DFT results

compound	symmetry	method	result	measured
C₂₆H₂₆Cd₂N₄O₁₀	P-1, triclinic	HSE06	calculated smallest direct gap 4.37 eV; calculated band gap including spin-orbit coupling 4.35 eV	-
F₆NiV	P-1, triclinic	HSE06	calculated smallest direct gap 3.32 eV	-
bismuth phosphate	I4₁/amd, tetragonal	HSE06	calculated smallest direct gap 6.04 eV; calculated band gap including spin-orbit coupling 4.88 eV; calculated direct band gap with SOC 4.88 eV	BiPO4 (phase not stated): optical gap 4.2 eV (Tauc-type extrapolation, hydrothermal powder, UV-Vis diffuse reflectance)
Eu₂I₃SbSr	P4/mmm, tetragonal	HSE06	calculated smallest direct gap 1.08 eV	-
Mg2BeCl6	C2/c	r²SCAN+rVV10	calculated smallest direct gap 6.11 eV	-
AsCl₆CuK	C2, monoclinic	HSE06	calculated smallest direct gap 2.38 eV	-
Fr2KGdBr6	Fm-3m	HSE06	calculated smallest direct gap 5.37 eV; calculated band gap including spin-orbit coupling 5.14 eV	-
GeHgK₂O₄	I-4, tetragonal	HSE06	calculated smallest direct gap 3.02 eV; calculated band gap including spin-orbit coupling 2.90 eV; calculated direct band gap with SOC 2.99 eV	-
IO₆Rb₄	R-3c, rhombohedral	HSE06	calculated smallest direct gap 0.80 eV	-
Ba₁₁P₁₀	I4/mmm, tetragonal	HSE06	calculated smallest direct gap 0.07 eV; calculated band gap including spin-orbit coupling 0.00 eV	-
rhombohedral GaMo₄Se₈	-	HSE06	calculated smallest direct gap 1.14 eV	-
AlFeRuTa	F-43m, cubic	HSE06	calculated smallest direct gap 1.36 eV; calculated band gap including spin-orbit coupling 1.12 eV; calculated direct band gap with SOC 1.17 eV	-